Relaxed structures from a DFT study of Mg at the (20-21)[1-210] symmetric tilt grain boundary in hcp Ru

They can include metastable forms and reference structures, such as a clean host or a free molecule. Learned potentials proposed many of the starting structures, and made any amorphous part.

A periodic cell (MgRu131), relaxed in r2SCAN with the first 18 atoms held:
132
Lattice="8.1123 0 0 -4.0562 8.8405 0 0 0 25.0707" pbc="T T T"
Ru 1.352 1.648 0
Ru 4.056 1.648 0
Ru 6.76 1.648 0
Ru -1.352 8.221 0
Ru 1.352 8.221 0
Ru 4.056 8.221 0
Ru -1.352 4.112 1.175
Ru 1.352 4.112 1.175
Ru 4.056 4.112 1.175
Ru -2.704 6.351 1.331
Ru 0 6.351 1.331
Ru 2.704 6.351 1.331
Ru -2.704 6.351 23.74
Ru 0 6.351 23.74
Ru 2.704 6.351 23.74
Ru -1.352 4.112 23.895
Ru 1.352 4.112 23.895
Ru 4.056 4.112 23.895
Ru 1.349 0.003 2.203
Ru 4.053 0.002 2.203
Ru 6.757 0.003 2.203
Ru 0 2.246 2.366
Ru 2.704 2.247 2.364
Ru 5.408 2.246 2.364
Ru -0.001 4.713 3.386
Ru 2.701 4.712 3.386
Ru 5.409 4.712 3.386
Ru -1.353 6.992 3.516
Ru 1.351 6.992 3.516
Ru 4.055 6.992 3.517
Ru -0.003 0.611 4.478
Ru 2.701 0.61 4.479
Ru 5.405 0.61 4.478
Ru 1.353 2.86 4.654
Ru 4.056 2.862 4.655
Ru 6.76 2.861 4.654
Ru -1.358 5.349 5.609
Ru 1.351 5.349 5.61
Ru 4.052 5.349 5.61
Ru -2.706 7.606 5.8
Ru 0.001 7.608 5.799
Ru 2.706 7.607 5.8
Ru 1.348 1.226 6.724
Ru 4.052 1.227 6.723
Ru 6.757 1.227 6.724
Ru 0.001 3.484 6.912
Ru 2.705 3.489 6.912
Ru 5.409 3.488 6.912
Ru -2.698 5.977 7.876
Ru -0.002 5.971 7.877
Ru 2.693 5.977 7.876
Ru -1.353 8.23 8.044
Ru 1.352 8.229 8.045
Ru 4.056 8.226 8.047
Ru -0.003 1.828 9.015
Ru 2.702 1.851 9.003
Ru 5.403 1.851 9.004
Ru -1.353 4.103 9.135
Ru 1.351 4.104 9.134
Ru 4.055 4.12 9.149
Ru -1.37 6.576 10.119
Ru 1.364 6.576 10.12
Ru 4.053 6.584 10.167
Ru 4.055 0.018 10.305
Ru -2.695 8.826 10.332
Ru 2.695 8.826 10.332
Ru 1.353 2.479 11.197
Ru 4.051 2.474 11.206
Ru 6.75 2.478 11.197
Ru -0.001 4.68 11.392
Ru 2.697 4.726 11.356
Ru 5.413 4.726 11.355
Ru -0.001 0.63 12.536
Ru 2.664 0.65 12.536
Ru 5.445 0.651 12.536
Mg -0.004 7.144 12.535
Ru -2.754 7.186 12.535
Ru 2.745 7.187 12.534
Ru -0.001 4.68 13.679
Ru 2.697 4.729 13.717
Ru 5.413 4.727 13.716
Ru 1.355 2.479 13.874
Ru 4.053 2.474 13.864
Ru 6.751 2.479 13.873
Ru -2.696 8.827 14.739
Ru 2.694 8.827 14.739
Ru 4.056 0.018 14.767
Ru 4.055 6.585 14.905
Ru -1.368 6.577 14.952
Ru 1.364 6.577 14.951
Ru -1.352 4.104 15.936
Ru 1.351 4.104 15.937
Ru 4.056 4.12 15.922
Ru -0.002 1.829 16.056
Ru 2.704 1.851 16.067
Ru 5.405 1.852 16.067
Ru -1.353 8.23 17.027
Ru 1.352 8.231 17.027
Ru 4.056 8.227 17.025
Ru -2.698 5.978 17.195
Ru -0.001 5.972 17.194
Ru 2.694 5.979 17.195
Ru 0.001 3.486 18.16
Ru 2.705 3.49 18.159
Ru 5.409 3.489 18.159
Ru 1.349 1.227 18.346
Ru 4.054 1.228 18.348
Ru 6.758 1.227 18.346
Ru -2.705 7.608 19.271
Ru 0.001 7.609 19.272
Ru 2.706 7.608 19.271
Ru 1.352 5.35 19.461
Ru 4.053 5.35 19.46
Ru -1.357 5.35 19.461
Ru 1.353 2.861 20.417
Ru 4.057 2.863 20.416
Ru 6.76 2.861 20.416
Ru -0.001 0.612 20.592
Ru 2.703 0.611 20.592
Ru 5.407 0.611 20.592
Ru -1.353 6.993 21.555
Ru 1.351 6.993 21.555
Ru 4.056 6.993 21.554
Ru 0 4.714 21.684
Ru 2.702 4.713 21.684
Ru 5.41 4.713 21.684
Ru -0.001 2.246 22.705
Ru 2.703 2.247 22.707
Ru 5.408 2.247 22.707
Ru 1.35 0.003 22.868
Ru 4.054 0.003 22.868
Ru 6.758 0.003 22.868

A periodic cell (MgRu131), relaxed in r2SCAN with the first 18 atoms held:
132
Lattice="8.1123 0 0 -4.0562 8.8405 0 0 0 25.0707" pbc="T T T"
Ru 1.352 1.648 0
Ru 4.056 1.648 0
Ru 6.76 1.648 0
Ru -1.352 8.221 0
Ru 1.352 8.221 0
Ru 4.056 8.221 0
Ru -1.352 4.112 1.175
Ru 1.352 4.112 1.175
Ru 4.056 4.112 1.175
Ru -2.704 6.351 1.331
Ru 0 6.351 1.331
Ru 2.704 6.351 1.331
Ru -2.704 6.351 23.74
Ru 0 6.351 23.74
Ru 2.704 6.351 23.74
Ru -1.352 4.112 23.895
Ru 1.352 4.112 23.895
Ru 4.056 4.112 23.895
Ru 1.349 0.005 2.202
Ru 4.051 0.007 2.204
Ru 6.76 0.007 2.204
Ru 5.408 2.25 2.368
Ru 0.001 2.25 2.364
Ru 2.703 2.25 2.364
Ru -0.002 4.719 3.385
Ru 2.704 4.719 3.385
Ru 5.407 4.716 3.385
Ru -1.353 7 3.515
Ru 1.351 7 3.519
Ru 4.056 7 3.516
Ru -0.004 0.621 4.476
Ru 2.702 0.621 4.476
Ru 5.405 0.623 4.479
Ru 1.352 2.873 4.657
Ru 4.057 2.87 4.66
Ru 6.759 2.87 4.66
Ru -1.355 5.362 5.61
Ru 1.348 5.362 5.612
Ru 4.052 5.362 5.61
Ru -2.704 7.622 5.801
Ru 0.001 7.626 5.798
Ru 2.704 7.625 5.798
Ru 1.349 1.243 6.737
Ru 4.041 1.249 6.735
Ru 6.768 1.249 6.736
Ru 0.002 3.504 6.91
Ru 2.703 3.504 6.91
Ru 5.408 3.509 6.907
Ru -2.707 5.981 7.872
Ru -0.003 5.998 7.861
Ru 2.701 5.999 7.862
Ru 1.352 8.238 8.043
Ru -1.353 8.23 8.052
Ru 4.057 8.231 8.052
Ru 5.405 1.85 9.014
Ru -0.022 1.857 8.977
Ru 2.72 1.858 8.977
Ru -1.343 4.127 9.149
Ru 4.044 4.128 9.149
Ru 1.35 4.177 9.155
Ru -1.365 6.622 10.146
Ru 1.349 6.62 10.149
Ru 4.063 6.621 10.145
Ru 4.047 0.024 10.331
Ru 6.768 0.023 10.331
Ru -2.705 8.825 10.34
Ru 4.076 2.499 11.211
Ru 6.73 2.499 11.211
Mg 1.349 2.539 11.293
Ru -0.043 4.824 11.32
Ru 2.743 4.824 11.321
Ru 5.407 4.756 11.329
Ru -0.038 0.59 12.549
Ru 5.407 0.609 12.541
Ru -2.708 7.196 12.53
Ru 2.74 0.59 12.55
Ru 0.002 7.186 12.559
Ru 2.696 7.187 12.561
Ru 0.005 4.685 13.694
Ru 2.698 4.684 13.694
Ru 5.408 4.693 13.695
Ru 1.348 2.447 13.95
Ru 4.048 2.454 13.879
Ru 6.763 2.454 13.879
Ru -2.705 8.794 14.746
Ru 0.004 8.802 14.755
Ru 2.7 8.802 14.756
Ru -1.351 6.555 14.898
Ru 1.352 6.554 14.902
Ru 4.052 6.554 14.898
Ru -1.353 4.11 15.924
Ru 1.351 4.112 15.944
Ru 4.056 4.109 15.925
Ru 0 1.821 16.072
Ru 2.701 1.822 16.071
Ru 5.407 1.826 16.062
Ru -1.352 8.202 17.021
Ru 1.351 8.204 17.021
Ru 4.054 8.202 17.02
Ru -2.706 5.955 17.197
Ru -0.005 5.954 17.202
Ru 2.704 5.954 17.202
Ru -0.002 3.47 18.16
Ru 2.706 3.47 18.16
Ru 5.409 3.469 18.156
Ru 1.349 1.209 18.343
Ru 4.054 1.208 18.348
Ru 6.758 1.208 18.349
Ru -2.704 7.595 19.271
Ru 0 7.595 19.273
Ru 2.705 7.595 19.273
Ru -1.356 5.337 19.458
Ru 1.349 5.338 19.456
Ru 4.054 5.336 19.458
Ru 4.057 2.85 20.415
Ru 6.759 2.85 20.416
Ru 1.352 2.851 20.412
Ru -0.002 0.601 20.592
Ru 2.703 0.601 20.592
Ru 5.407 0.601 20.593
Ru -1.353 6.985 21.554
Ru 1.351 6.984 21.555
Ru 4.055 6.985 21.554
Ru -0.001 4.705 21.683
Ru 2.704 4.705 21.684
Ru 5.407 4.707 21.684
Ru -0.001 2.242 22.707
Ru 2.703 2.242 22.707
Ru 5.407 2.243 22.707
Ru -2.706 8.839 22.866
Ru -0.002 8.839 22.867
Ru 2.702 8.839 22.867

A periodic cell (MgRu131), relaxed in r2SCAN with the first 18 atoms held:
132
Lattice="8.1123 0 0 -4.0562 8.8405 0 0 0 25.0707" pbc="T T T"
Ru 1.352 1.648 0
Ru 4.056 1.648 0
Ru 6.76 1.648 0
Ru -1.352 8.221 0
Ru 1.352 8.221 0
Ru 4.056 8.221 0
Ru -1.352 4.112 1.175
Ru 1.352 4.112 1.175
Ru 4.056 4.112 1.175
Ru -2.704 6.351 1.331
Ru 0 6.351 1.331
Ru 2.704 6.351 1.331
Ru -2.704 6.351 23.74
Ru 0 6.351 23.74
Ru 2.704 6.351 23.74
Ru -1.352 4.112 23.895
Ru 1.352 4.112 23.895
Ru 4.056 4.112 23.895
Ru 1.348 0.004 2.205
Ru 4.054 0.004 2.203
Ru 6.758 0.003 2.205
Ru 0 2.249 2.365
Ru 2.704 2.248 2.366
Ru 5.408 2.248 2.365
Ru -0.001 4.716 3.387
Ru 2.703 4.717 3.389
Ru 5.407 4.718 3.388
Ru -1.354 6.996 3.516
Ru 1.354 6.997 3.516
Ru 4.056 6.996 3.521
Ru -0.003 0.613 4.479
Ru 2.701 0.616 4.479
Ru 5.405 0.617 4.479
Ru 1.352 2.867 4.654
Ru 4.056 2.863 4.661
Ru 6.76 2.867 4.654
Ru -1.354 5.357 5.613
Ru 1.347 5.357 5.612
Ru 4.053 5.353 5.616
Ru -2.701 7.621 5.81
Ru 0 7.617 5.803
Ru 2.701 7.621 5.81
Ru 1.345 1.242 6.723
Ru 4.053 1.229 6.736
Ru 6.758 1.242 6.723
Ru 0.001 3.492 6.92
Ru 2.703 3.497 6.906
Ru 5.41 3.496 6.906
Ru -2.706 5.972 7.872
Ru -0.003 5.993 7.882
Ru 2.7 5.973 7.872
Ru -1.365 8.229 8.026
Ru 1.365 8.23 8.026
Ru 4.056 8.219 8.059
Ru -0.004 1.867 9.01
Ru 2.688 1.895 8.999
Ru 5.419 1.896 8.999
Ru -1.352 4.128 9.147
Ru 1.35 4.127 9.147
Ru 4.054 4.109 9.148
Ru -1.368 6.533 10.186
Ru 1.364 6.531 10.186
Ru 4.053 6.568 10.174
Ru -2.755 8.83 10.326
Mg 0 8.8 10.318
Ru 2.754 8.83 10.325
Ru 1.349 2.471 11.202
Ru 4.051 2.492 11.207
Ru 6.752 2.472 11.202
Ru -0.001 4.717 11.377
Ru 2.708 4.715 11.378
Ru 5.402 4.716 11.376
Ru -0.001 0.607 12.541
Ru 2.68 0.606 12.54
Ru 5.428 0.607 12.54
Ru -2.706 7.179 12.532
Ru 2.696 7.179 12.531
Ru -0.005 7.136 12.569
Ru -0.001 4.703 13.739
Ru 2.699 4.717 13.723
Ru 5.41 4.716 13.722
Ru 1.354 2.472 13.869
Ru 4.053 2.463 13.865
Ru 6.751 2.472 13.87
Ru -2.701 8.822 14.742
Ru -0.001 8.818 14.731
Ru 2.699 8.82 14.742
Ru -1.353 6.579 14.921
Ru 1.348 6.579 14.921
Ru 4.054 6.582 14.907
Ru -1.357 4.11 15.933
Ru 1.353 4.109 15.934
Ru 4.055 4.108 15.922
Ru -0.002 1.832 16.056
Ru 2.703 1.831 16.058
Ru 5.405 1.832 16.058
Ru -1.354 8.215 17.023
Ru 1.351 8.215 17.023
Ru 4.055 8.216 17.017
Ru -2.709 5.966 17.2
Ru -0.003 5.965 17.201
Ru 2.703 5.965 17.2
Ru 0 3.477 18.157
Ru 2.706 3.478 18.159
Ru 5.407 3.478 18.158
Ru 1.349 1.22 18.342
Ru 4.053 1.218 18.343
Ru 6.757 1.22 18.342
Ru -2.703 7.603 19.269
Ru 0 7.602 19.271
Ru 2.703 7.603 19.27
Ru -1.356 5.343 19.457
Ru 1.349 5.343 19.457
Ru 4.053 5.344 19.457
Ru 1.352 2.856 20.413
Ru 4.056 2.856 20.414
Ru 6.76 2.856 20.413
Ru -0.002 0.606 20.589
Ru 2.702 0.607 20.591
Ru 5.406 0.607 20.591
Ru -1.354 6.989 21.553
Ru 1.351 6.99 21.552
Ru 4.055 6.989 21.554
Ru -0.001 4.709 21.683
Ru 2.703 4.71 21.684
Ru 5.407 4.709 21.684
Ru -0.001 2.245 22.704
Ru 2.703 2.244 22.705
Ru 5.408 2.244 22.706
Ru 1.35 0.001 22.867
Ru 4.054 0 22.867
Ru 6.758 0.001 22.867

A periodic cell (MgRu131), relaxed in r2SCAN with the first 18 atoms held:
132
Lattice="8.1123 0 0 -4.0562 8.8405 0 0 0 25.0707" pbc="T T T"
Ru 1.352 1.648 0
Ru 4.056 1.648 0
Ru 6.76 1.648 0
Ru -1.352 8.221 0
Ru 1.352 8.221 0
Ru 4.056 8.221 0
Ru -1.352 4.112 1.175
Ru 1.352 4.112 1.175
Ru 4.056 4.112 1.175
Ru -2.704 6.351 1.331
Ru 0 6.351 1.331
Ru 2.704 6.351 1.331
Ru -2.704 6.351 23.74
Ru 0 6.351 23.74
Ru 2.704 6.351 23.74
Ru -1.352 4.112 23.895
Ru 1.352 4.112 23.895
Ru 4.056 4.112 23.895
Ru 1.349 0.002 2.204
Ru 4.053 0.002 2.203
Ru 6.758 0.002 2.203
Ru 0 2.246 2.364
Ru 2.703 2.246 2.366
Ru 5.409 2.245 2.366
Ru -0.001 4.711 3.387
Ru 2.703 4.712 3.388
Ru 5.407 4.713 3.388
Ru -1.352 6.991 3.518
Ru 1.351 6.992 3.518
Ru 4.056 6.992 3.517
Ru -0.003 0.612 4.48
Ru 2.702 0.611 4.482
Ru 5.404 0.611 4.482
Ru 1.355 2.861 4.657
Ru 4.056 2.862 4.658
Ru 6.758 2.861 4.657
Ru -1.356 5.349 5.614
Ru 1.348 5.349 5.614
Ru 4.052 5.347 5.612
Ru -2.704 7.608 5.8
Ru 0 7.602 5.805
Ru 2.704 7.609 5.801
Ru 1.349 1.227 6.723
Ru 4.053 1.221 6.727
Ru 6.756 1.227 6.725
Ru 0 3.489 6.915
Ru 2.701 3.49 6.921
Ru 5.412 3.49 6.921
Ru -2.705 5.98 7.87
Ru -0.003 5.965 7.89
Ru 2.699 5.98 7.869
Ru -1.352 8.225 8.048
Ru 1.351 8.225 8.047
Ru 4.057 8.226 8.048
Ru 2.705 1.836 9.013
Ru 5.401 1.835 9.013
Ru -0.004 1.857 9.015
Ru -1.37 4.106 9.121
Ru 1.367 4.106 9.12
Ru 4.054 4.112 9.139
Ru -1.378 6.627 10.154
Ru 1.372 6.627 10.153
Ru 4.052 6.613 10.158
Ru -2.707 8.832 10.324
Ru -0.001 8.813 10.348
Ru 2.705 8.832 10.324
Ru 1.353 2.427 11.206
Ru 6.751 2.426 11.206
Ru 4.051 2.466 11.209
Mg -0.003 4.716 11.322
Ru 2.75 4.724 11.352
Ru 5.357 4.724 11.352
Ru -0.001 0.609 12.539
Ru 2.703 0.618 12.547
Ru 5.406 0.618 12.548
Ru -2.704 7.19 12.528
Ru 2.696 7.192 12.528
Ru -0.004 7.18 12.566
Ru 2.699 4.723 13.696
Ru 5.412 4.722 13.696
Ru 0 4.721 13.789
Ru 1.346 2.481 13.872
Ru 4.053 2.482 13.871
Ru 6.76 2.482 13.873
Ru -0.001 8.839 14.743
Ru 2.705 8.828 14.749
Ru -2.707 8.829 14.75
Ru -1.359 6.604 14.909
Ru 1.356 6.604 14.909
Ru 4.054 6.582 14.9
Ru -1.363 4.13 15.919
Ru 1.362 4.128 15.919
Ru 4.056 4.13 15.927
Ru -0.002 1.842 16.058
Ru 2.704 1.852 16.061
Ru 5.406 1.851 16.061
Ru -1.354 8.226 17.02
Ru 1.352 8.226 17.02
Ru 4.056 8.228 17.019
Ru -2.708 5.976 17.201
Ru -0.002 5.974 17.197
Ru 2.705 5.976 17.2
Ru 0 3.489 18.156
Ru 2.706 3.488 18.158
Ru 5.408 3.487 18.158
Ru 1.349 1.23 18.343
Ru 4.054 1.228 18.343
Ru 6.758 1.229 18.343
Ru -2.703 7.611 19.27
Ru 0.001 7.61 19.27
Ru 2.704 7.611 19.27
Ru -1.355 5.351 19.456
Ru 1.35 5.351 19.455
Ru 4.053 5.352 19.456
Ru 1.352 2.863 20.411
Ru 4.056 2.862 20.414
Ru 6.761 2.863 20.411
Ru -0.001 0.612 20.59
Ru 2.703 0.612 20.591
Ru 5.407 0.613 20.591
Ru -1.353 6.994 21.553
Ru 1.351 6.994 21.553
Ru 4.055 6.994 21.553
Ru -0.001 4.714 21.683
Ru 2.703 4.714 21.683
Ru 5.407 4.713 21.683
Ru -0.001 2.247 22.705
Ru 2.703 2.248 22.703
Ru 5.408 2.247 22.703
Ru 1.35 0.003 22.867
Ru 4.054 0.003 22.867
Ru 6.758 0.003 22.867

A periodic cell (MgRu131), relaxed in r2SCAN with the first 18 atoms held:
132
Lattice="8.1123 0 0 -4.0562 8.8405 0 0 0 25.0707" pbc="T T T"
Ru 1.352 1.648 0
Ru 4.056 1.648 0
Ru 6.76 1.648 0
Ru -1.352 8.221 0
Ru 1.352 8.221 0
Ru 4.056 8.221 0
Ru -1.352 4.112 1.175
Ru 1.352 4.112 1.175
Ru 4.056 4.112 1.175
Ru -2.704 6.351 1.331
Ru 0 6.351 1.331
Ru 2.704 6.351 1.331
Ru -2.704 6.351 23.74
Ru 0 6.351 23.74
Ru 2.704 6.351 23.74
Ru -1.352 4.112 23.895
Ru 1.352 4.112 23.895
Ru 4.056 4.112 23.895
Ru 1.35 0.002 2.202
Ru 4.053 0.003 2.203
Ru 6.758 0.004 2.203
Ru 0 2.247 2.364
Ru 2.704 2.247 2.363
Ru 5.408 2.248 2.367
Ru -0.003 4.712 3.385
Ru 2.705 4.712 3.384
Ru 5.407 4.714 3.388
Ru -1.354 6.991 3.518
Ru 1.351 6.992 3.514
Ru 4.057 6.99 3.518
Ru -0.003 0.611 4.476
Ru 2.702 0.611 4.476
Ru 5.405 0.61 4.477
Ru 1.352 2.861 4.656
Ru 4.057 2.863 4.655
Ru 6.76 2.861 4.655
Ru 1.348 5.349 5.617
Ru -1.347 5.356 5.618
Ru 4.044 5.356 5.618
Ru -2.704 7.613 5.798
Ru 0 7.609 5.797
Ru 2.704 7.609 5.797
Ru 1.349 1.216 6.733
Ru 4.049 1.234 6.718
Ru 6.761 1.234 6.719
Ru 0.001 3.475 6.912
Ru 2.704 3.475 6.913
Ru 5.409 3.49 6.914
Ru -2.708 5.966 7.879
Ru -0.015 5.965 7.853
Ru 2.713 5.966 7.852
Ru 1.353 8.261 8.025
Ru -1.344 8.218 8.056
Ru 4.047 8.218 8.056
Ru 0.001 1.842 9.001
Ru 2.696 1.843 9
Ru 5.405 1.836 9.013
Ru -1.353 4.123 9.138
Ru 1.35 4.088 9.148
Ru 4.054 4.124 9.139
Ru -1.396 6.575 10.165
Mg 1.348 6.628 10.211
Ru 4.093 6.576 10.165
Ru 4.032 0.056 10.306
Ru 6.779 0.055 10.306
Ru -2.705 8.839 10.324
Ru 1.346 2.488 11.193
Ru 4.049 2.487 11.214
Ru 6.756 2.487 11.215
Ru -0.026 4.676 11.374
Ru 2.725 4.676 11.376
Ru 5.406 4.701 11.375
Ru -0.005 0.613 12.539
Ru 2.706 0.612 12.539
Ru 5.405 0.592 12.531
Ru -2.709 7.187 12.514
Ru -0.02 7.183 12.617
Ru 2.714 7.184 12.617
Ru -0.004 4.725 13.724
Ru 2.704 4.725 13.724
Ru 5.407 4.728 13.72
Ru 1.348 2.483 13.861
Ru 4.054 2.481 13.867
Ru 6.755 2.481 13.867
Ru 1.35 0 14.746
Ru 4.054 0.002 14.757
Ru 6.76 0.001 14.758
Ru -1.352 6.595 14.916
Ru 1.349 6.59 14.902
Ru 4.05 6.594 14.916
Ru -1.355 4.125 15.93
Ru 1.35 4.125 15.93
Ru 4.055 4.124 15.93
Ru -0.001 1.847 16.061
Ru 2.7 1.847 16.061
Ru 5.406 1.841 16.058
Ru -1.354 8.225 17.025
Ru 1.35 8.222 17.023
Ru 4.056 8.225 17.024
Ru -2.707 5.973 17.206
Ru -0.006 5.974 17.208
Ru 2.704 5.974 17.207
Ru 0 3.486 18.158
Ru 2.704 3.486 18.158
Ru 5.408 3.484 18.158
Ru 1.349 1.227 18.344
Ru 4.052 1.228 18.345
Ru 6.757 1.228 18.345
Ru -2.704 7.61 19.273
Ru 0 7.61 19.272
Ru 2.704 7.61 19.273
Ru 1.349 5.35 19.459
Ru -1.354 5.351 19.458
Ru 4.051 5.351 19.457
Ru 1.352 2.861 20.414
Ru 4.056 2.862 20.414
Ru 6.76 2.862 20.414
Ru -0.002 0.612 20.592
Ru 2.703 0.612 20.592
Ru 5.407 0.612 20.591
Ru -1.353 6.993 21.554
Ru 1.351 6.993 21.555
Ru 4.055 6.993 21.555
Ru -0.002 4.713 21.684
Ru 2.704 4.713 21.684
Ru 5.407 4.712 21.685
Ru -0.001 2.247 22.706
Ru 2.703 2.247 22.706
Ru 5.407 2.246 22.705
Ru 1.35 0.003 22.867
Ru 4.054 0.003 22.868
Ru 6.758 0.003 22.868

A periodic cell (MgRu131), relaxed in r2SCAN with the first 18 atoms held:
132
Lattice="8.1123 0 0 -4.0562 8.8405 0 0 0 25.0707" pbc="T T T"
Ru 1.352 1.648 0
Ru 4.056 1.648 0
Ru 6.76 1.648 0
Ru -1.352 8.221 0
Ru 1.352 8.221 0
Ru 4.056 8.221 0
Ru -1.352 4.112 1.175
Ru 1.352 4.112 1.175
Ru 4.056 4.112 1.175
Ru -2.704 6.351 1.331
Ru 0 6.351 1.331
Ru 2.704 6.351 1.331
Ru -2.704 6.351 23.74
Ru 0 6.351 23.74
Ru 2.704 6.351 23.74
Ru -1.352 4.112 23.895
Ru 1.352 4.112 23.895
Ru 4.056 4.112 23.895
Ru 1.349 0.002 2.204
Ru 4.054 0.002 2.207
Ru 6.757 0.002 2.206
Ru -0.003 2.245 2.363
Ru 2.707 2.245 2.362
Ru 5.408 2.244 2.366
Ru -0.001 4.712 3.386
Ru 2.703 4.712 3.385
Ru 5.407 4.706 3.384
Ru -1.353 6.991 3.516
Ru 1.352 6.985 3.523
Ru 4.056 6.991 3.517
Ru -0.001 0.609 4.48
Ru 2.7 0.609 4.479
Ru 5.406 0.603 4.48
Ru 1.352 2.862 4.661
Ru 4.054 2.865 4.668
Ru 6.763 2.865 4.667
Ru 1.348 5.342 5.628
Ru -1.357 5.353 5.614
Ru 4.053 5.353 5.614
Ru -2.704 7.602 5.806
Ru 0.001 7.61 5.794
Ru 2.703 7.61 5.794
Ru 1.348 1.232 6.732
Ru 4.051 1.213 6.731
Ru 6.758 1.212 6.731
Ru -0.015 3.471 6.879
Ru 2.721 3.472 6.879
Ru 5.409 3.467 6.927
Ru -2.707 5.986 7.871
Ru -0.016 6.005 7.864
Ru 2.714 6.006 7.865
Ru -1.356 8.216 8.053
Ru 1.352 8.2 8.07
Ru 4.06 8.216 8.054
Ru -0.023 1.775 9.028
Ru 2.721 1.776 9.028
Ru 5.405 1.829 9.019
Ru -1.399 4.113 9.143
Mg 1.351 4.097 9.089
Ru 4.102 4.113 9.144
Ru -1.344 6.564 10.175
Ru 1.349 6.62 10.178
Ru 4.043 6.565 10.175
Ru -2.706 8.83 10.338
Ru -0.005 8.823 10.347
Ru 2.707 8.822 10.346
Ru 1.348 2.479 11.207
Ru 4.051 2.475 11.202
Ru 6.755 2.476 11.202
Ru 0.025 4.686 11.371
Ru 2.677 4.687 11.369
Ru 5.406 4.721 11.371
Ru 0.004 0.613 12.546
Ru 2.697 0.613 12.546
Ru 5.407 0.619 12.544
Ru -2.709 7.181 12.543
Ru -0.008 7.2 12.536
Ru 2.703 7.2 12.536
Ru -0.013 4.743 13.711
Ru 2.714 4.744 13.711
Ru 5.407 4.733 13.722
Ru 1.348 2.491 13.866
Ru 4.049 2.491 13.865
Ru 6.759 2.491 13.865
Ru 1.351 -0.001 14.746
Ru 4.056 0.001 14.747
Ru 6.758 0.001 14.747
Ru -1.358 6.6 14.914
Ru 1.35 6.601 14.905
Ru 4.058 6.6 14.915
Ru -1.353 4.125 15.928
Ru 1.35 4.131 15.903
Ru 4.053 4.126 15.928
Ru -0.003 1.849 16.06
Ru 2.702 1.849 16.061
Ru 5.406 1.85 16.054
Ru -1.353 8.23 17.025
Ru 1.351 8.23 17.021
Ru 4.054 8.23 17.025
Ru -2.707 5.979 17.199
Ru -0.001 5.978 17.197
Ru 2.699 5.978 17.197
Ru 0.001 3.49 18.156
Ru 2.704 3.49 18.156
Ru 5.409 3.49 18.154
Ru 1.349 1.232 18.343
Ru 4.052 1.231 18.342
Ru 6.757 1.231 18.342
Ru -2.704 7.613 19.269
Ru 0 7.613 19.269
Ru 2.704 7.612 19.269
Ru -1.355 5.353 19.455
Ru 1.349 5.352 19.454
Ru 4.052 5.353 19.455
Ru 1.352 2.864 20.411
Ru 4.056 2.865 20.411
Ru 6.761 2.865 20.411
Ru -0.002 0.614 20.59
Ru 2.703 0.613 20.59
Ru 5.407 0.614 20.591
Ru -1.353 6.994 21.553
Ru 1.351 6.995 21.554
Ru 4.055 6.994 21.553
Ru -0.001 4.714 21.683
Ru 2.703 4.714 21.683
Ru 5.407 4.714 21.683
Ru -0.001 2.247 22.704
Ru 2.703 2.248 22.704
Ru 5.407 2.248 22.704
Ru 1.35 0.004 22.867
Ru 4.054 0.003 22.867
Ru 6.758 0.003 22.867
